DFT results

1. Si: silicon with 2 Cu and 1 H added, in charge state −1, structure ef4358: PBEsol energy from the start -0.21 eV
2. SiC: 4H-SiC with 2 C, 1 F and 1 N added, in charge state +1, structure ced241: PBEsol energy from the start 1.08 eV